DFT results

Q: What does PBEsol on HSE06 geometries give for nitrogen incorporated on the oxygen sublattice neighboring yttrium incorporated on the hafnium sublattice in hafnon (hafnium silicate) (charge 0, spin 1, about Cs symmetry, nucleus: O with 1 Si at 1.60 Å and 2 Hf at 2.12 to 2.27 Å, 2.7 Å from the atom with the most spin, mean of 2 alike) (remark: the sign means little, as η is near 1)?
A: The quadrupole coupling eQVzz/h of ¹⁷O is -2.09 MHz.

Q: What does r²SCAN on HSE06 geometries give for calcium incorporated on the hafnium sublattice neighboring nitrogen incorporated on the oxygen sublattice in m-hafnium oxide (charge +2, spin 1/2, on the O site with 3 Hf at a mean 2.08 Å, about C1 symmetry, nucleus: O with 3 Hf at 2.13 to 2.20 Å and 1 Ca at 2.32 Å, 2.68 Å from the atom with the most spin)?
A: The quadrupole coupling eQVzz/h of ¹⁷O is 1.16 MHz and the net spin on the atom (in its Voronoi cell) is 0.021 electrons.